{"formula": "Cl7FGe2Sn", "sg": "Cm", "xc": "vdW-DF-cx", "Ge2SnF8–Ge2SnCl8 mixing energy (C2/m endmembers as reference) [meV atom⁻¹]": 11.03}